Formula & Symmetry & Case & Functional & Remark & Surface energy [J/m²] \\
\hline
Ge2BiSbTe5 & Cm & (0 1 0) face, film 9.2 angstroms in thickness & r2SCAN & doubtful: it includes the strain energy of another functional's geometry & 0.20 \\
ZrPtGe2 & Pmn21 & (1 0 0) face, film 6.1 angstroms in thickness & PBE & doubtful: it includes the strain energy of another functional's geometry & 1.06 \\